{"formula": "WMoRuRh", "sg": "Pmmm, No. 47", "xc": "r2SCAN meta-GGA", "unscreened plasma energy of free electrons [eV]": 7.78, "least unscreened plasma energy over polarisations [eV]": 7.42, "lowest plasmon [eV]": 10.22, "plasmonic quality −ε1/ε2 at 633 nm": 0.11, "sunlight absorbed by an opaque piece [%]": 32, "daylight through a 10 nm film [%]": 12}
{"formula": "Ti2Rh5Ir", "sg": "Amm2", "xc": "r2SCAN meta-GGA", "formation energy [eV/atom]": -0.67}